Computed values

TASK predicts that near-interface V_N, Si3N4 on the polar faces of GaN (GaN(000-1)/a-Si3N4, N face, interface 2, 3.7 Å into a-Si3N4, site coordinated by 3 Si) (remark: one site in one model; includes a wider rearrangement of the stack; the carrier is trapped on other atoms nearby; not converged with the cell's size; the same calculation in HSE06 missed its lab check) has a thermodynamic charge-state transition energy (+1/0) from the valence band top of GaN of 1.30 eV and a thermodynamic charge-state transition energy (0/-1) from the valence band top of GaN of 1.24 eV. r2SCAN meta-GGA predicts that a V_O–H complex near the Al2O3/GaN(0001) interface (depth 2.7 Å in a-Al2O3 from interface 1 with the Ga face (0001) of GaN) (remark: one site in one model; one charge is only metastable; the same calculation in HSE06 missed its lab check) has a thermodynamic charge-state transition energy (+1/0) from the valence band top of GaN of 3.51 eV. HISS predicts that an N vacancy near the interface of SiO2 on the polar faces of GaN (5.9 Å into the GaN from interface 2, the N face, (000-1), of GaN against SiO2) (remark: one site in one model; a metastable level in HSE06; the same calculation in HSE06 missed its lab check) has a thermodynamic charge-state transition energy (+2/+1) from the valence band top of GaN of 0.76 eV. HSE06 hybrid DFT predicts that V_Al near the Al0.25Ga0.75N/GaN(0001) interface, with the Al0.25Ga0.75N pseudomorphic (4.2 Å into Al0.25Ga0.75N from interface 1, Ga-face (0001) GaN against Al0.25Ga0.75N, site bonded to 4 N) (remark: one site in one model; this method missed its lab check) has a thermodynamic charge-state transition energy (0/-1) from the valence band top of GaN of 1.44 eV, an E_CBM(GaN) − ε(0/-1) of 1.77 eV, a thermodynamic charge-state transition energy (0/-1) from the valence band top of Al0.25Ga0.75N of 1.62 eV, an E_CBM(Al0.25Ga0.75N) − ε(0/-1) of 2.10 eV, a thermodynamic charge-state transition energy (-1/-2) from the valence band top of GaN of 1.82 eV and an E_CBM(GaN) − ε(-1/-2) of 1.39 eV. TASK predicts that interstitial oxygen close to the interface between HfO2 and GaN(0001) (0.3 Å into the GaN from interface 1, the Ga face, (0001), of GaN against HfO2, bonded to 1 Ga + 1 N at charge 0, bonded to 1 Ga + 2 Hf at charge -2) (remark: one site in one model; the defect moves or rebonds away from this site; its depth differs with its charge; the same calculation in HSE06 missed its lab check) has a thermodynamic charge-state transition energy (0/-2) from the valence band top of GaN of 0.59 eV. HISS gives a V_N–H complex near the Al2SiO5/GaN(0001) interface (interface 2 (Al2SiO5 on N-polar GaN(000-1)), 0.8 Å into the GaN) (remark: one site in one model; the passivant doesn't stay bonded at the defect; includes a wider rearrangement of the stack; its depth differs with its charge; the same calculation in HSE06 missed its lab check) a thermodynamic charge-state transition energy (+4/+2) from the valence band top of GaN of 0.93 eV and a thermodynamic charge-state transition energy (+2/0) from the valence band top of GaN of 2.80 eV. r2SCAN meta-GGA gives vacant Ga site near the interface of pseudomorphic Al0.5Ga0.5N on GaN(0001) (6.2 Å into the GaN from interface 1 (Ga-face (0001) GaN against Al0.5Ga0.5N), site bonded to 4 N) (remark: one site in one model; one charge is only metastable; the defect moves or rebonds away from this site; the same calculation in HSE06 missed its lab check) a thermodynamic charge-state transition energy (+4/+3) from the valence band top of GaN of -0.40 eV.